DFT results

r2SCAN+rVV10 gives a Pca2_1 Hf0.5Zr0.5O2 (111) slab in vacuum (10 cation layers) (polar axis: c, ordering: alternate Hf/Zr planes, positive face: F⁻ added, negative face: O → F, count on each face: 1 per 45 Å² cell) (remark: not checked against measurements) a surface energy (mean of both faces, relative to the crystal and free HF and H2O at 0 K) of 1.06 J/m², an energy relative to the bulk monoclinic (P21/c) phase and free HF and H2O at 0 K of 188.8 meV per cation, an energy of the crystal that it was cut from relative to the bulk monoclinic (P21/c) phase of 38.7 meV per cation, an energy change from the bare film (per pair of charges put on the faces, taking up HF and giving off H2O, negative if favorable) of -4.295 eV, a vacuum level at the polarization's positive face minus that at its negative face of 0.83 eV and a change in ionisation energy from the bare film (from the bulk band edge, mean of both faces) of 0.10 eV.